Calculated properties

monoclinic TiSiO4 (P2), (001)-plane biaxial strain: +1.2% / PBE / calculated direct gap Eg,dir 3.774 eV
cubic Cu3AgBr4 (P-43m), (001)-plane biaxial strain: -2% / GLLB-SC / calculated direct gap Eg,dir 2.038 eV